ωB97M-V//ωB97X-D3(BJ) run on reaction Co(CO)4⁺(g) → Co(CO)3⁺(g) + CO(g) (remark: not checked against measurements; far from the other functionals; a ground state's spin is unsure) finished: 0 K dissociation energy = 0.91 eV
ωB97M-V//ωB97X-D3(BJ) run on the gas-phase dissociation Co(CO)(NO)(N2)⁻ → Co(CO)(N2) + NO⁻ (remark: not checked against measurements; the double hybrid and the other functionals disagree; spin-contaminated) finished: 0 K dissociation energy = 2.55 eV
ωB97M-V//ωB97X-D3(BJ) run on gas-phase dissociation TeMe(vinyl)⁺ → Te(vinyl)⁺ + CH3 (remark: not checked against measurements) finished: 0 K dissociation energy = 2.78 eV
ωB97M-V//ωB97X-D3(BJ) run on the gas-phase dissociation Zr(CH2Ph)Cl3⁻ (rearranged) → ZrCl3⁻ + CH2Ph (remark: not checked against measurements; a ground state's spin is unsure) finished: 0 K dissociation energy = 2.63 eV
ωB97M-V//ωB97X-D3(BJ) run on reaction BH(OH)⁺(g) → BH(g) + OH⁺(g) (remark: not checked against measurements) finished: 0 K dissociation energy = 11.68 eV
ωB97M-V//ωB97X-D3(BJ) run on reaction Zr(SiH3)Cl3⁺(g) → ZrCl3(g) + SiH3⁺(g) (remark: not checked against measurements) finished: 0 K dissociation energy = 1.36 eV
ωB97M-V//ωB97X-D3(BJ) run on gas-phase dissociation SeH(NMe2)⁻ (in loosely held pieces) → Se(NMe2)⁻ + H (remark: not checked against measurements) finished: 0 K dissociation energy = 1.77 eV
ωB97M-V//ωB97X-D3(BJ) run on gas-phase dissociation ZrCl2(OiPr)⁻ → ZrCl2⁻ + OiPr (remark: not checked against measurements) finished: 0 K dissociation energy = 4.73 eV
ωB97M-V//ωB97X-D3(BJ) run on the gas-phase dissociation tmeda⁺ → (CH3)2NCHCH2N(CH3)2⁺ + H, parent molecule: tetramethylethylenediamine (remark: not checked against measurements) finished: 0 K dissociation energy = 1.69 eV
ωB97M-V//ωB97X-D3(BJ) run on the gas-phase dissociation AsOBr⁺ → AsBr⁺ + O (remark: not checked against measurements) finished: 0 K dissociation energy = 3.34 eV
ωB97M-V//ωB97X-D3(BJ) run on gas-phase dissociation Zr(OEt)4⁺ → Zr(OEt)3 + OEt⁺ (rearranged) (remark: not checked against measurements) finished: 0 K dissociation energy = 2.35 eV
ωB97M-V//ωB97X-D3(BJ) run on gas-phase Cu-atom loss from the Cu(PH3)⁺ cation to form PH3⁺ (remark: not checked against measurements) finished: 0 K dissociation energy = 4.54 eV
ωB97M-V//ωB97X-D3(BJ) run on the gas-phase dissociation SnCl3(NC4H8)⁺ → SnCl2(NC4H8)⁺ + Cl, ligand: pyrrolidino (remark: not checked against measurements; the ion is at best metastable) finished: 0 K dissociation energy = 3.18 eV
ωB97M-V//ωB97X-D3(BJ) run on gas-phase dissociation Hf(MeCp)2⁺ → Hf(MeCp)⁺ + MeCp (remark: not checked against measurements; a ground state's spin is unsure; spin-contaminated) finished: 0 K dissociation energy = 5.26 eV
ωB97M-V//ωB97X-D3(BJ) run on gas-phase dissociation [(MgBr2)2]⁻ (rearranged) → MgBr2⁻ + MgBr2 (remark: not checked against measurements) finished: 0 K dissociation energy = 2.27 eV
ωB97M-V//ωB97X-D3(BJ) run on gas-phase unimolecular decomposition of the C2F2 cation to C2F + F⁺, parent molecule: difluoroacetylene (remark: not checked against measurements) finished: 0 K dissociation energy = 11.91 eV
ωB97M-V//ωB97X-D3(BJ) run on gas-phase dissociation benzotriazole⁺ → C6H4N3⁺ (SMILES c1ccc2c(c1)[N]N=N2) + H (remark: not checked against measurements; a ground state's spin is unsure) finished: 0 K dissociation energy = 4.77 eV
ωB97M-V//ωB97X-D3(BJ) run on the gas-phase dissociation IrCp(OH2)⁺ → Ir(OH2) + Cp⁺ (remark: not checked against measurements; includes a large, rough spin-orbit shift; a ground state's spin is unsure) finished: 0 K dissociation energy = 6.07 eV
ωB97M-V//ωB97X-D3(BJ) run on gas-phase fragmentation of the SeBr4⁻ anion to SeBr3⁻ and atomic bromine (remark: not checked against measurements) finished: 0 K dissociation energy = 0.88 eV
ωB97M-V//ωB97X-D3(BJ) run on the gas-phase dissociation InMe2(iBu)⁺ → InMe(iBu) + CH3⁺ (remark: not checked against measurements) finished: 0 K dissociation energy = 4.91 eV
ωB97M-V//ωB97X-D3(BJ) run on gas-phase dissociation InMe2(NH3)⁺ → InMe(NH3) + CH3⁺ (remark: not checked against measurements) finished: 0 K dissociation energy = 6.01 eV
ωB97M-V//ωB97X-D3(BJ) run on the gas-phase dissociation Si(CH2Ph)Cl3⁻ → SiCl3 + CH2Ph⁻ (remark: not checked against measurements) finished: 0 K dissociation energy = 3.07 eV
ωB97M-V//ωB97X-D3(BJ) run on gas-phase dissociation SiCl3(OtBu)⁺ → SiCl3 + OtBu⁺ (rearranged) (remark: not checked against measurements) finished: 0 K dissociation energy = 1.08 eV
ωB97M-V//ωB97X-D3(BJ) run on bond scission of ReBr⁺ in vacuum leading to separated Re⁺ and Br (remark: not checked against measurements) finished: 0 K dissociation energy = 2.66 eV
ωB97M-V//ωB97X-D3(BJ) run on gas-phase dissociation SiCpCl⁺ → SiCl⁺ + Cp (remark: not checked against measurements) finished: 0 K dissociation energy = 2.25 eV
ωB97M-V//ωB97X-D3(BJ) run on the gas-phase dissociation GeMe2(iPr)⁻ → GeMe2⁻ + iPr (remark: not checked against measurements) finished: 0 K dissociation energy = 2.56 eV
ωB97M-V//ωB97X-D3(BJ) run on gas-phase dissociation SiH(vinyl)⁻ → SiH + C2H3⁻ (remark: not checked against measurements) finished: 0 K dissociation energy = 3.85 eV
ωB97M-V//ωB97X-D3(BJ) run on unimolecular decomposition of PI⁻ to P and I⁻ in vacuum (remark: not checked against measurements) finished: 0 K dissociation energy = 0.68 eV
ωB97M-V//ωB97X-D3(BJ) run on gas-phase dissociation AsH(NMe2)⁻ → AsH + NMe2⁻ (remark: not checked against measurements) finished: 0 K dissociation energy = 2.80 eV
ωB97M-V//ωB97X-D3(BJ) run on gas-phase fragmentation of the SiH2FCl⁻ anion to SiH2Cl⁻ and atomic fluorine (remark: not checked against measurements; the ion is at best metastable) finished: 0 K dissociation energy = 4.47 eV
ωB97M-V//ωB97X-D3(BJ) run on gas-phase dissociation HfMe⁺ → Hf⁺ + CH3 (remark: not checked against measurements; spin-contaminated; an atom's spin-orbit lowering may be too small) finished: 0 K dissociation energy = 3.06 eV
ωB97M-V//ωB97X-D3(BJ) run on gas-phase dissociation AlH(SiMe3)⁻ → Al(SiMe3) + H⁻ (remark: not checked against measurements) finished: 0 K dissociation energy = 2.74 eV